{"formula": "Ni3SnGe2", "sg": "P6/mmm", "xc": "r²SCAN", "formation energy [eV/atom]": -0.19}
{"formula": "CaNiGe", "sg": "P4/nmm", "xc": "r²SCAN", "incompressibility [GPa]": 67}
{"formula": "NaInO2", "sg": "R-3m", "case": "no spin", "xc": "r²SCAN", "average volume per atom [A^3/atom]": 12.3}
{"formula": "Zr2SiAs3", "sg": "P-4m2", "xc": "r²SCAN", "net spin moment [μB/atom]": 0.00}
{"formula": "VMoO5", "sg": "Pnma", "xc": "r²SCAN", "density [g/cm^3]": 4.07, "ΔE vs. competing phases [meV per atom]": 48, "cohesion energy [eV/atom]": 5.78}
{"formula": "Li6MgHf2Zr2N8", "sg": "R-3m", "xc": "HSE", "calculated minimum direct band gap [eV]": 3.51, "calculated E_gap with SO coupling [eV]": 2.59}
{"formula": "W2NiPt3", "sg": "Cm", "xc": "r²SCAN", "shear modulus G [GPa]": 133, "Young modulus [GPa]": 348}
{"formula": "L10 MnGa", "xc": "OFR2", "formation energy [eV/atom]": -0.18}